DFT results

Co2ZnSe4 in Fd-3m, hole carriers by r²SCAN with spin–orbit coupling (remark: The undoped crystal's own electrons and holes change the coefficient by 10 μV/K or more up to 10¹⁸ per cm³ at 300 K, up to 10²⁰ at 600 K and up to 10²⁰ at 900 K, and the second set's often at heavier doping and lower temperature too. Those values, of which some even have their sign reversed, hang on the gap, and on giving electrons and holes the same relaxation time. r2SCAN usually makes a gap too narrow. HSE06 gives these bands a gap of 0.91 eV) -> 600 K Seebeck coefficient when doped to 1e+18 carriers per cubic centimeter -142 uV/K, 600 K Seebeck coefficient when doped to 1e+19 carriers per cubic centimeter 22 uV/K, 600 K Seebeck coefficient when doped to 1e+20 carriers per cubic centimeter 267 uV/K, 600 K Seebeck coefficient when doped to 1e+21 carriers per cubic centimeter 106 uV/K
In2SrSe2S2 in Cccm, hole carriers by r²SCAN with spin–orbit coupling -> 600 K Seebeck coefficient when doped to 1e+18 carriers per cubic centimeter 683 uV/K, 600 K Seebeck coefficient when doped to 1e+19 carriers per cubic centimeter 485 uV/K, 600 K Seebeck coefficient when doped to 1e+20 carriers per cubic centimeter 290 uV/K, 600 K Seebeck coefficient when doped to 1e+21 carriers per cubic centimeter 116 uV/K
B2S2O9 in C2, electrons as charge carriers by r²SCAN with spin–orbit coupling -> 600 K Seebeck coefficient when doped to 1e+18 carriers per cubic centimeter -529 uV/K, 600 K Seebeck coefficient when doped to 1e+19 carriers per cubic centimeter -333 uV/K, 600 K Seebeck coefficient when doped to 1e+20 carriers per cubic centimeter -152 uV/K, 600 K Seebeck coefficient when doped to 1e+21 carriers per cubic centimeter -34 uV/K
Bi2HoO4Br in P4/mmm, hole carriers by hybrid DFT (HSE06) -> 600 K Seebeck coefficient when doped to 1e+18 carriers per cubic centimeter 663 uV/K, 600 K Seebeck coefficient when doped to 1e+19 carriers per cubic centimeter 465 uV/K, 600 K Seebeck coefficient when doped to 1e+20 carriers per cubic centimeter 273 uV/K, 600 K Seebeck coefficient when doped to 1e+21 carriers per cubic centimeter 119 uV/K
Ca2BN2H in Pnma, electrons as charge carriers by HSE06 with spin–orbit coupling -> 600 K Seebeck coefficient when doped to 1e+18 carriers per cubic centimeter -694 uV/K, 600 K Seebeck coefficient when doped to 1e+19 carriers per cubic centimeter -496 uV/K, 600 K Seebeck coefficient when doped to 1e+20 carriers per cubic centimeter -300 uV/K, 600 K Seebeck coefficient when doped to 1e+21 carriers per cubic centimeter -125 uV/K
ZnNa2Ge in Cmcm, hole carriers by HSE06 with spin–orbit coupling -> 600 K Seebeck coefficient when doped to 1e+18 carriers per cubic centimeter -34 uV/K, 600 K Seebeck coefficient when doped to 1e+19 carriers per cubic centimeter -22 uV/K, 600 K Seebeck coefficient when doped to 1e+20 carriers per cubic centimeter 62 uV/K, 600 K Seebeck coefficient when doped to 1e+21 carriers per cubic centimeter 51 uV/K
AlGaSe3 in Cc, hole carriers by r²SCAN with spin–orbit coupling -> 600 K Seebeck coefficient when doped to 1e+18 carriers per cubic centimeter 695 uV/K, 600 K Seebeck coefficient when doped to 1e+19 carriers per cubic centimeter 497 uV/K, 600 K Seebeck coefficient when doped to 1e+20 carriers per cubic centimeter 302 uV/K, 600 K Seebeck coefficient when doped to 1e+21 carriers per cubic centimeter 119 uV/K
Li2O2 in P-62m, electrons as charge carriers by r²SCAN with spin–orbit coupling -> 600 K Seebeck coefficient when doped to 1e+18 carriers per cubic centimeter -768 uV/K, 600 K Seebeck coefficient when doped to 1e+19 carriers per cubic centimeter -569 uV/K, 600 K Seebeck coefficient when doped to 1e+20 carriers per cubic centimeter -373 uV/K, 600 K Seebeck coefficient when doped to 1e+21 carriers per cubic centimeter -190 uV/K
NbLa3O7 in Cmcm, hole carriers by HSE06 with spin–orbit coupling -> 600 K Seebeck coefficient when doped to 1e+18 carriers per cubic centimeter 700 uV/K, 600 K Seebeck coefficient when doped to 1e+19 carriers per cubic centimeter 502 uV/K, 600 K Seebeck coefficient when doped to 1e+20 carriers per cubic centimeter 306 uV/K, 600 K Seebeck coefficient when doped to 1e+21 carriers per cubic centimeter 128 uV/K
antifluorite Mg2Ge, electrons as charge carriers by HSE06 with spin–orbit coupling -> 600 K Seebeck coefficient when doped to 1e+18 carriers per cubic centimeter -336 uV/K, 600 K Seebeck coefficient when doped to 1e+19 carriers per cubic centimeter -320 uV/K, 600 K Seebeck coefficient when doped to 1e+20 carriers per cubic centimeter -151 uV/K, 600 K Seebeck coefficient when doped to 1e+21 carriers per cubic centimeter -62 uV/K
Ba4PtTi2O10 in Cmce, electrons by r²SCAN with spin–orbit coupling -> 600 K Seebeck coefficient when doped to 1e+18 carriers per cubic centimeter -718 uV/K, 600 K Seebeck coefficient when doped to 1e+19 carriers per cubic centimeter -520 uV/K, 600 K Seebeck coefficient when doped to 1e+20 carriers per cubic centimeter -322 uV/K, 600 K Seebeck coefficient when doped to 1e+21 carriers per cubic centimeter -126 uV/K
MoN2 in P-6m2, hole carriers by r²SCAN with spin–orbit coupling (remark: The undoped crystal's own electrons and holes change the coefficient by 10 μV/K or more up to 10¹⁸ per cm³ at 900 K, and the second set's often at heavier doping and lower temperature too. Those values hang on the gap, and on giving electrons and holes the same relaxation time. r2SCAN usually makes a gap too narrow. HSE06 gives these bands a gap of 1.17 eV) -> 600 K Seebeck coefficient when doped to 1e+18 carriers per cubic centimeter 508 uV/K, 600 K Seebeck coefficient when doped to 1e+19 carriers per cubic centimeter 315 uV/K, 600 K Seebeck coefficient when doped to 1e+20 carriers per cubic centimeter 155 uV/K, 600 K Seebeck coefficient when doped to 1e+21 carriers per cubic centimeter 70 uV/K
InCuSiTe4 in I-4, hole carriers by HSE06 with spin–orbit coupling -> 600 K Seebeck coefficient when doped to 1e+18 carriers per cubic centimeter 553 uV/K, 600 K Seebeck coefficient when doped to 1e+19 carriers per cubic centimeter 363 uV/K, 600 K Seebeck coefficient when doped to 1e+20 carriers per cubic centimeter 209 uV/K, 600 K Seebeck coefficient when doped to 1e+21 carriers per cubic centimeter 94 uV/K
wollastonite (CaSiO3) in P-1, electrons as charge carriers by r²SCAN with spin–orbit coupling -> 600 K Seebeck coefficient when doped to 1e+18 carriers per cubic centimeter -494 uV/K, 600 K Seebeck coefficient when doped to 1e+19 carriers per cubic centimeter -298 uV/K, 600 K Seebeck coefficient when doped to 1e+20 carriers per cubic centimeter -124 uV/K
lithium niobite (NbLiO2), hole carriers by r²SCAN with spin–orbit coupling -> 600 K Seebeck coefficient when doped to 1e+18 carriers per cubic centimeter 559 uV/K, 600 K Seebeck coefficient when doped to 1e+19 carriers per cubic centimeter 362 uV/K, 600 K Seebeck coefficient when doped to 1e+20 carriers per cubic centimeter 177 uV/K, 600 K Seebeck coefficient when doped to 1e+21 carriers per cubic centimeter 57 uV/K
SnHgTl2Te4 in I-42m, hole carriers by HSE06 with spin–orbit coupling -> 600 K Seebeck coefficient when doped to 1e+18 carriers per cubic centimeter 109 uV/K, 600 K Seebeck coefficient when doped to 1e+19 carriers per cubic centimeter 281 uV/K, 600 K Seebeck coefficient when doped to 1e+20 carriers per cubic centimeter 118 uV/K, 600 K Seebeck coefficient when doped to 1e+21 carriers per cubic centimeter 57 uV/K
PtBiSbO6 in P-31c, hole carriers by r²SCAN with spin–orbit coupling -> 600 K Seebeck coefficient when doped to 1e+18 carriers per cubic centimeter 738 uV/K, 600 K Seebeck coefficient when doped to 1e+19 carriers per cubic centimeter 539 uV/K, 600 K Seebeck coefficient when doped to 1e+20 carriers per cubic centimeter 341 uV/K, 600 K Seebeck coefficient when doped to 1e+21 carriers per cubic centimeter 144 uV/K
NaGe2N3 in Cmc21, holes by r²SCAN with spin–orbit coupling -> 600 K Seebeck coefficient when doped to 1e+18 carriers per cubic centimeter 813 uV/K, 600 K Seebeck coefficient when doped to 1e+19 carriers per cubic centimeter 614 uV/K, 600 K Seebeck coefficient when doped to 1e+20 carriers per cubic centimeter 416 uV/K, 600 K Seebeck coefficient when doped to 1e+21 carriers per cubic centimeter 220 uV/K
BiAgK2 in Cmcm, electrons as charge carriers by HSE06 with spin–orbit coupling -> 600 K Seebeck coefficient when doped to 1e+18 carriers per cubic centimeter -379 uV/K, 600 K Seebeck coefficient when doped to 1e+19 carriers per cubic centimeter -196 uV/K, 600 K Seebeck coefficient when doped to 1e+20 carriers per cubic centimeter -99 uV/K
BaAgScF6 in P-31c, holes by r²SCAN with spin–orbit coupling (remark: The holes are so heavy that they may hop rather than move in bands, which the calculation assumes) -> 600 K Seebeck coefficient when doped to 1e+18 carriers per cubic centimeter 872 uV/K, 600 K Seebeck coefficient when doped to 1e+19 carriers per cubic centimeter 673 uV/K, 600 K Seebeck coefficient when doped to 1e+20 carriers per cubic centimeter 475 uV/K, 600 K Seebeck coefficient when doped to 1e+21 carriers per cubic centimeter 274 uV/K
euclase (BeAlSiO5H), electrons as charge carriers by r²SCAN with spin–orbit coupling -> 600 K Seebeck coefficient when doped to 1e+18 carriers per cubic centimeter -489 uV/K, 600 K Seebeck coefficient when doped to 1e+19 carriers per cubic centimeter -294 uV/K, 600 K Seebeck coefficient when doped to 1e+20 carriers per cubic centimeter -122 uV/K
AuSr2As in Fm-3m, electrons as charge carriers by r²SCAN with spin–orbit coupling (remark: The undoped crystal's own electrons and holes change the coefficient by 10 μV/K or more up to 10¹⁸ per cm³ at 600 K and up to 10¹⁹ at 900 K, and the second set's often at heavier doping and lower temperature too. Those values hang on the gap, and on giving electrons and holes the same relaxation time. r2SCAN usually makes a gap too narrow. HSE06 gives these bands a gap of 0.72 eV) -> 600 K Seebeck coefficient when doped to 1e+18 carriers per cubic centimeter -600 uV/K, 600 K Seebeck coefficient when doped to 1e+19 carriers per cubic centimeter -421 uV/K, 600 K Seebeck coefficient when doped to 1e+20 carriers per cubic centimeter -233 uV/K, 600 K Seebeck coefficient when doped to 1e+21 carriers per cubic centimeter -92 uV/K
MoZn3N4 in Pmn2_1, electrons as charge carriers by HSE06 with spin–orbit coupling -> 600 K Seebeck coefficient when doped to 1e+18 carriers per cubic centimeter -773 uV/K, 600 K Seebeck coefficient when doped to 1e+19 carriers per cubic centimeter -574 uV/K, 600 K Seebeck coefficient when doped to 1e+20 carriers per cubic centimeter -377 uV/K, 600 K Seebeck coefficient when doped to 1e+21 carriers per cubic centimeter -184 uV/K
TaSrAsO6 in P312, hole carriers by r²SCAN with spin–orbit coupling (remark: The holes are so heavy that they may hop rather than move in bands, which the calculation assumes) -> 600 K Seebeck coefficient when doped to 1e+18 carriers per cubic centimeter 853 uV/K, 600 K Seebeck coefficient when doped to 1e+19 carriers per cubic centimeter 655 uV/K, 600 K Seebeck coefficient when doped to 1e+20 carriers per cubic centimeter 456 uV/K, 600 K Seebeck coefficient when doped to 1e+21 carriers per cubic centimeter 258 uV/K
SnMgCa in Pnma, electrons as charge carriers by HSE06 with spin–orbit coupling -> 600 K Seebeck coefficient when doped to 1e+18 carriers per cubic centimeter -43 uV/K, 600 K Seebeck coefficient when doped to 1e+19 carriers per cubic centimeter -50 uV/K, 600 K Seebeck coefficient when doped to 1e+20 carriers per cubic centimeter -97 uV/K, 600 K Seebeck coefficient when doped to 1e+21 carriers per cubic centimeter -79 uV/K
Ba2SrTe3 in P-3m1, holes by HSE06 with spin–orbit coupling -> 600 K Seebeck coefficient when doped to 1e+18 carriers per cubic centimeter 559 uV/K, 600 K Seebeck coefficient when doped to 1e+19 carriers per cubic centimeter 362 uV/K, 600 K Seebeck coefficient when doped to 1e+20 carriers per cubic centimeter 177 uV/K, 600 K Seebeck coefficient when doped to 1e+21 carriers per cubic centimeter 53 uV/K
Mo2Zn3O9 in P2_1/m, electrons as charge carriers by r²SCAN with spin–orbit coupling (remark: The electrons are so heavy that they may hop rather than move in bands, which the calculation assumes) -> 600 K Seebeck coefficient when doped to 1e+18 carriers per cubic centimeter -754 uV/K, 600 K Seebeck coefficient when doped to 1e+19 carriers per cubic centimeter -555 uV/K, 600 K Seebeck coefficient when doped to 1e+20 carriers per cubic centimeter -358 uV/K, 600 K Seebeck coefficient when doped to 1e+21 carriers per cubic centimeter -165 uV/K
SnCuLa in P6_3/mmc, hole carriers by HSE06 with spin–orbit coupling -> 600 K Seebeck coefficient when doped to 1e+18 carriers per cubic centimeter -19 uV/K, 600 K Seebeck coefficient when doped to 1e+19 carriers per cubic centimeter -19 uV/K, 600 K Seebeck coefficient when doped to 1e+20 carriers per cubic centimeter -18 uV/K, 600 K Seebeck coefficient when doped to 1e+21 carriers per cubic centimeter 5 uV/K
Cu2InAlSe3S in P1, holes by HSE06 with spin–orbit coupling -> 600 K Seebeck coefficient when doped to 1e+18 carriers per cubic centimeter 672 uV/K, 600 K Seebeck coefficient when doped to 1e+19 carriers per cubic centimeter 474 uV/K, 600 K Seebeck coefficient when doped to 1e+20 carriers per cubic centimeter 285 uV/K, 600 K Seebeck coefficient when doped to 1e+21 carriers per cubic centimeter 128 uV/K
Al2Sr2O5 in Ima2, hole carriers by r²SCAN with spin–orbit coupling -> 600 K Seebeck coefficient when doped to 1e+18 carriers per cubic centimeter 664 uV/K, 600 K Seebeck coefficient when doped to 1e+19 carriers per cubic centimeter 466 uV/K, 600 K Seebeck coefficient when doped to 1e+20 carriers per cubic centimeter 268 uV/K, 600 K Seebeck coefficient when doped to 1e+21 carriers per cubic centimeter 90 uV/K
Sr7H12Br2 in P-6, holes by r²SCAN with spin–orbit coupling -> 600 K Seebeck coefficient when doped to 1e+18 carriers per cubic centimeter 757 uV/K, 600 K Seebeck coefficient when doped to 1e+19 carriers per cubic centimeter 559 uV/K, 600 K Seebeck coefficient when doped to 1e+20 carriers per cubic centimeter 361 uV/K, 600 K Seebeck coefficient when doped to 1e+21 carriers per cubic centimeter 169 uV/K
ordered Ga0.25Al1.75O3 in R-3, hole carriers by r²SCAN with spin–orbit coupling -> 600 K Seebeck coefficient when doped to 1e+18 carriers per cubic centimeter 807 uV/K, 600 K Seebeck coefficient when doped to 1e+19 carriers per cubic centimeter 608 uV/K, 600 K Seebeck coefficient when doped to 1e+20 carriers per cubic centimeter 410 uV/K, 600 K Seebeck coefficient when doped to 1e+21 carriers per cubic centimeter 213 uV/K